Calculated properties

α-quartz silica, Zr-H pair (Zr_Si–H_i), net spin moment: 1 μB for charge 0, 0 μB for charge -1, metastable defect configuration for charge -1 by HSE06 + one-dimensional multiphonon theory (remark: one charge is never the lowest (negative U); one vibration describes it poorly; other routes probably dominate; such values missed their lab check badly, and real capture can be far faster) → direct multiphonon hole capture cross-section at 300 K, charge state -1 7.2e-24 cm², direct multiphonon hole capture cross-section at 150 K, charge state -1 8.2e-24 cm², direct multiphonon hole capture cross-section at 450 K, charge state -1 1.3e-23 cm², hole capture coefficient Cp at 300 K by direct multiphonon capture, initial charge state -1 4.1e-17 cm³/s, thermal activation energy of σp near 300 K, hole capture by the defect in charge state -1 0.02 eV
gaseous RhCp(PMe3), name: (cyclopentadienyl)(trimethylphosphine)rhodium by G0W0@ωB97X-D3(BJ)//ωB97X-D3(BJ) (remark: not checked against measurements; a ground state's spin is unsure) → binding energy of occupied level 1, counted from the highest, with levels of like energy grouped 6.1 eV, binding energy of occupied level 2, counted from the highest, with levels of like energy grouped 6.5 eV, binding energy of occupied level 3, counted from the highest, with levels of like energy grouped 7.1 eV, binding energy of occupied level 4, counted from the highest, with levels of like energy grouped 7.6 eV, binding energy of occupied level 5, counted from the highest, with levels of like energy grouped 7.8 eV, binding energy of occupied level 6, counted from the highest, with levels of like energy grouped 8.0 eV
single Sn atom inserted into the a-Si:H network at 10 at.% H, total charge +2, EF halfway between the band edges, sample mean over cells with the metal at each cell's lowest-energy site by DD-PBE0 on r2SCAN geometries (remark: not checked against measurements; a learned potential made the glass; the glass settled further in some cells) → dissolution energy with respect to a free Sn atom -2.02 eV
an extra Ru atom in amorphous ZnSnO3, Fermi level at mid-gap by DD-PBE0 on r2SCAN geometries (remark: not checked against measurements; a learned potential made the glass; the cell was lower at charge +3, which isn't counted; charge or spin leaves the guest in some cells; an electronic state is unsure; this method may prefer other sites) → equilibrium charge state 4 e
the aqueous cleavage of the Ga-O bond of Ga(OH)2(H2O)-OSn(OH)3 (a cluster model of an oxide of In, Ga, Zn or Sn, such as IGZO or ITO) by water, 3 further explicit waters, in pure water, hydrolysis by ωB97M-V/SMD//B3LYP-D4 (remark: this method missed its lab check; the metal has fewer neighbors than in many solids, so may react far more easily than its film; the metal may hold too few waters; ωB97M-V's barriers on metals are below measured ones; forms with a further bridge, which can be much lower, were left out) → gas-phase electronic energy component of the Gibbs free energy of activation at 25 °C 45.3 kJ/mol, continuum solvation contribution to the Gibbs energy of activation at 25 °C -0.7 kJ/mol, contribution of the zero-point energy change to the free energy of activation at 25 °C -8.4 kJ/mol, thermal enthalpy term ΔH‡_therm of the Gibbs energy of activation at 25 °C 0.9 kJ/mol, −TΔS‡ at 25 °C -3.7 kJ/mol
amorphous ternary oxide containing indium and zinc in a mole ratio of 2 to 1, O atom (bonded to 3 In; 3.01 Å from the defect) at an O vacancy (charge +2; the missing O was bonded to 3 In; nearest metals In at 2.0 Å, In at 2.3 Å, Zn at 3.3 Å, In at 3.3 Å and In at 3.6 Å) by HSE06 on r2SCAN geometries (remark: such values missed their lab check; a learned potential made the glass; the structure isn't a minimum in HSE06; includes a lasting rearrangement of the glass) → ¹⁷O QCC (C_Q) 4.78 MHz
slab of Si0.5Ge0.5(100)-(2×1) with each dimer atom capped by a single H and HF subsequently added at an areal density of 3.3 nm⁻², recoil ejection of F from the surface, 1.22 nm² slab at 0 K, outermost F with 1 bond to substrate Si, launched at 8.195 eV along the outward normal, single run by r2SCAN molecular dynamics → potential energy change ΔV at 76.06 fs along the trajectory 6.75 eV
P3̅m1 HfS2 with Br at 6.2×10²⁰ cm⁻³ on 2.08% of S sites, ordered uncharged dopants in a bulk layered crystal, r2SCAN+rVV10-optimized lattice of the undoped material, spin-orbit effects ignored by HSE06 on r2SCAN+rVV10 geometries (remark: this method missed its lab check) → m*e,opt 0.669 mₑ, ωp (unscreened) 1.13 eV
OH-terminated m-HfO2(001) (7.6 bridging OH nm⁻²), B atom (in B2H6; bonded to 3 H, and to O of the surface) of reacted B2H6 (rearranged), adsorbed at an areal density of 0.95/nm² by r2SCAN on r2SCAN+rVV10 geometries (remark: other products may be lower) → Bader charge on B in the ground state 1.96 e, Bader charge of B with the core hole (hole charge included) 0.58 e, gain in QTAIM electron population of the adsorbate due to the core hole (exaggerates the charge transfer) 0.43
N6 Ta5 in No. 193, Au in an interstitial position (Au_i) by optB86b-vdW on r2SCAN geometries (remark: not checked against measurements) → heat of solution of Au from bulk gold 5.91 eV
aqueous cleavage of the Ga-N bond of Ga(OH)2(H2O)-NHGa(OH)2(H2O) (a cluster model of GaN) by oxalic acid, 3 additional explicit H₂O, etchant at 1 mol L⁻¹, path starting with binding of the new group at the metal center by ωB97M-V/C-PCM//B3LYP-D4 (remark: this method missed its lab check; rough, as its top isn't a saddle; the metal has fewer neighbors than in many solids, so may react far more easily than its film; the metal may hold too few waters; ωB97M-V's barriers on metals are below measured ones; forms with a further bridge, which can be much lower, were left out) → Δ‡G at 25 °C (greatest increase from the reactants or any preceding local minimum) 78.0 kJ/mol, common logarithm of the transition-state theory (TST) rate per bond per second in 1 molar etchant at 25 °C -0.9
HfSiO4 (hafnium silicate) in No. 141, Ar in an interstitial position (Ar_i) by DD-RSH-CAM (remark: the carriers may be the host's own; a lower state may be missing; the guest may have taken a host atom's site; this method missed its lab check) → highest stable defect charge state 2 e
AlH2Cl* → AlH2* + Cl* step on a η2-CuAl(001) slab with Al/Cu termination, Miller indices referred to axes b < c < a by r2SCAN+rVV10//rev-vdW-DF2 (remark: the same calculation in rev-vdW-DF2 missed its lab check) → activation energy (Ea) relative to the adsorbed reactant state 0.46 eV, transition-state energy relative to the gas-phase reactant -1.89 eV
ordered Hf0.5Zr0.5O2 in No. 7, Sr-W pair (Sr_Hf–W_Hf), polar orthorhombic phase, Hf and Zr in alternate (001) planes, charge -2, spin 1, about C1 symmetry, nucleus: Hf with 7 O at 2.04 to 2.24 Å, 3.47 Å from the atom with the most spin by r2SCAN on HSE06 geometries → spin density integrated over the atom's Voronoi cell 0.005 electrons
lone Se atom on unsupported graphene having a 21.8° tilt boundary of pentagon-heptagon defects, position: landing site by r2SCAN+rVV10 → separation from the middle plane of the host sheet 2.18 Å, net Bader charge of selenium 0.01 e, atomic magnetic moment of Se, integrated over the PAW sphere 0.00 μB, d_min(guest Se–sheet C) 2.04 Å, maximum displacement of the membrane atoms 0.76 Å, total magnetic moment μ_tot (spin contribution) 0.00 μB
amorphous InGaZnO4, O atom (bonded to 1 In, 1 Ga and 1 Zn; 2.95 Å from the defect) at an O vacancy holding one H (charge -1; as H on metal; the missing O was bonded to 2 Ga and 1 Zn; nearest metals Ga at 1.5 Å, Ga at 1.5 Å, Zn at 2.0 Å, Zn at 3.8 Å and In at 3.8 Å) by LAK on r2SCAN geometries (remark: such values missed their lab check; a learned potential made the glass; metals trap two of the electrons, and in HSE06 such forms are almost never as stable as charge +1) → ¹⁷O QCC (C_Q) 4.98 MHz
Si(OSiH3)F2-OSiH3 cluster model of SiO2 at the third transition state of silicon–oxygen bond scission by HF2⁻ in water, 4 further explicit waters, etchant at 1 mol/L, associative path; at this point: H transfer by ωB97M-V/SMD//B3LYP-D4 → Si–O(leaving group) Wiberg bond index 0.42, intrinsic atomic orbital partial charge on the central silicon atom 1.95 e, IAO atomic charge on the departing O atom -0.90 e
AlN(0001) surface with three F atoms per four surface Al atoms, surface Al atom (bonded to 3 N and F; 1.8 Å below the adsorbate-free surface's top heavy atom; Al-N 1.86 to 1.93 Å, Al-F 1.90 Å) beside intact adsorbed AlCl3, adsorbed at an areal density of 1.00/nm² by r2SCAN ΔSCF on r2SCAN+rVV10 geometries (remark: its lab check passed, but had no case like this; the slab has an unscreened polarization field; partly dissociated, with a bond stretched by over 18%; the slab's own field lowers the top's lines by roughly 0.55 eV against the substrate's; at best metastable, as a reacted form is lower; a bond of the surface opens) → ΔBE(Al 2p3/2) vs. the substrate peak 0.84 eV, Al 2p3/2 core-level shift excluding final-state screening, relative to the same line of the substrate 0.55 eV
InP (indium phosphide), Mg-P pair (Mg_In–P_In), lowest-energy structure taken separately for each charge by DD-r2SCAN → minimum principal component of the elastic dipole tensor for q = 0 (positive = expansive) -9.4 eV, intermediate eigenvalue of the elastic dipole tensor in charge state 0 (positive for lattice expansion) -8.2 eV, largest eigenvalue of the defect force-dipole tensor at charge 0 (positive when the defect expands the lattice) -0.5 eV
the reaction WCl6* + H* → WCl5* + HCl* on Si-terminated tetragonal WSi2(112) precovered with 7.2 H per nm², 1.24 nm² cell by r2SCAN+rVV10//rev-vdW-DF2 (remark: the same calculation in rev-vdW-DF2 missed its lab check on clean surfaces' barriers; the layer rearranges into a higher form than its reference, and a lower one may exist; the clean surface's value is doubtful) → coverage-induced shift of the transition-state energy from its clean-surface value, both relative to the gas phase 1.50 eV
conversion of cyclo[CH(SiH2)CHCHCHCH](ads) to Cp(ads) and SiH2(ads) on HfSi(210) terminated by silicon (cell setting b < c < a) by rev-vdW-DF2 (remark: not checked against measurements) → reaction energy for separately adsorbed reactants and products -0.73 eV
amorphous ternary oxide containing gallium and zinc in a mole ratio of 5 to 1, O atom (neighbours Ga at 1.82 Å (which has 4 O), Ga at 1.89 Å (5 O), Ga at 1.94 Å (5 O); 3.33 Å from the defect) at interstitial H (charge -1; as H on metal; nearest metals Zn at 1.7 Å, Ga at 1.7 Å, Ga at 2.6 Å, Ga at 2.6 Å and Ga at 3.3 Å) by r2SCAN (remark: not checked against measurements; a learned potential made the glass; usually not the lowest form at this charge; without the cell's charged background, about 0.2 eV higher per unit of positive charge; with the core hole its sign may differ) → initial-state O 1s core-level shift (CLS) from the mean O binding energy in the defect-free film -0.54 eV, change in the atom's initial-state O 1s binding energy on introducing the defect -0.56 eV
O-adsorbed Ir(100) (θ = 10.2 O/nm², initially adsorbate-free surface), reaction H2O(g) → O(surface) + H2(g), cell area 1.18 nm² by RPBE//r2SCAN+rVV10 (remark: r2SCAN+rVV10 missed its lab check; a rebuilt layer, which a real surface needn't reach) → mean ΔE_rxn from zero up to this coverage 1.00 eV
(0001) surface of β-Si3N4 bearing 6.0 NH2 and 6.0 NH per square nanometer, band of the symmetric Si-N stretch of N bonded to Hf and two Si (mixed with the Si-N stretch of NH bonded to Hf and Si; one mode per cell) at the reacting site after the step N-H* + N-Hf(NH2)3* → (N)2Hf(NH2)2* + NH3 (earlier: HfCl4 binds at N-H and loses Cl as HCl, then NH3 replaces the grafted group's Cl with NH2, releasing HCl (three times)), simulation cell of 1.5 nm² by PBEsol (remark: such values missed their lab check in r2SCAN+rVV10; the product may have lower forms) → harmonic vibrational frequency 810 cm⁻¹